Simulation summary

Formula & System & Method & Shortest bond length from Mn to the ligand's ring N [Å] & Longest bond length from Mn to the ligand's ring N [Å] & Shortest bond length from Mn to water [Å] & Longest bond length from Mn to water [Å] \\
\hline
[Mn(C₂H₃N₃)₂(H₂O)₄]²⁺(aq) & octahedral, sextet, ligand bound by 2 ring N, protonated at ring N ×2; ligand, in any protonation state: 1,2,4-triazole & B3LYP-D4/C-PCM with no outer waters & 2.212 & 2.224 & 2.224 & 2.262 \\